Calculated properties

r2SCAN+rVV10 run on C18H30O24Zn3 (space group C2) finished: average volume per atom = 8.8 A^3/atom
r2SCAN+rVV10 run on Li2SrHfCl8 (space group P-1) finished: valence-band separation Ev1 − Ev2 = 0.13 eV
DFT (r2SCAN) run on LaCuZn3 (space group Cmcm) finished: Cu–Zn nearest-neighbor distance = 2.44 Å, La–Cu nearest-neighbor distance = 3.13 Å
r2SCAN+rVV10 run on Tl3NdPm2S6 (space group C2/m) finished: mean energy of the filled sulfur 3p states measured from the valence band edge = -2.43 eV
DFT (r2SCAN) run on CaMg4Si2 (space group P42/mnm) finished: unscreened plasma frequency = 3.00 eV, rms electron group velocity at EF = 4.71 ×10⁵ m/s, product of resistivity and mean free path = 27.9 ×10⁻¹⁶ Ω m², plasma frequency along the direction where it is lowest = 2.67 eV, ħω_p (max) = 3.15 eV, ρλ along the most favorable axis = 26.2 ×10⁻¹⁶ Ω m²
DFT (r2SCAN) run on ScMnCoGe2 (space group I-4m2) finished: partial DOS of Sc 3d states at EF per eV and Sc atom = 0.61, partial DOS of Mn 3d states at EF per eV and Mn atom = 0.57, partial DOS of Co 3d states at EF per eV and Co atom = 1.02, partial DOS of Ge 4s states at EF per eV and Ge atom = 0.020, partial DOS of Ge 4p states at EF per eV and Ge atom = 0.23
DFT (r2SCAN) run on Sc4AuSnC2 (space group P-6m2) finished: average volume per atom = 17.5 A^3/atom
r2SCAN+rVV10 run on TaNb2VSe8 (space group R3m) finished: partial DOS of Ta 5d states at EF per eV and Ta atom = 0.97, partial DOS of Nb 4d states at EF per eV and Nb atom = 0.82, partial DOS of V 3d states at EF per eV and V atom = 0.29, partial DOS of Se 4p states at EF per eV and Se atom = 0.097